Simulation summary

YCu2SiGe [I4mm] by DFT (PBEsol) => near-Fermi-level density of states (DOS, window half-width ≈ 0.4 eV) 0.223 states/eV per atom